Simulation summary

amorphous oxide with a metal composition of In:Ga:Zn = 4:1:1, O atom (of those within 4 Å) whose 1s level changes most at an O vacancy holding one H (charge -1; with two electrons trapped on metals) by r²SCAN (remark: such values missed their lab check; a learned potential made the glass; most sites may ionize in a larger cell; some sites aren't minima in HSE06; some sites include a lasting rearrangement of the glass; most sites are probably less stable than at charge +1) => ¹⁷O NMR quadrupolar coupling magnitude abs(C_Q), averaged over the 5 sites with 3 O–In and 1 O–Ga bonds each 2.63 MHz, mean magnitude of the nuclear quadrupole coupling constant C_Q of ¹⁷O over the 3 sites bonded to 4 In 2.28 MHz